Simulation summary

Calculations on the reaction Si-O + NH3 → Si-NH2 + H-O of one molecule with one Si-O bond in amorphous HfSiO₄ network (at one 1.62 Å bond picked as typical, with the attacked Si bonded to 4 O, and the leaving O to 2 Si at an angle of 138° to the bond) with PBE0-D3(BJ) on r²SCAN+rVV10 geometries (remark: a learned potential made the glass) yield a computed band gap at Γ of the host cell before the molecule is added of 6.57 eV, a computed E_g (supercell, Γ, pre-reaction complex) of 6.59 eV, a computed transition-state band gap at Γ of 5.92 eV and a computed Γ-point band gap of the product supercell of 6.88 eV.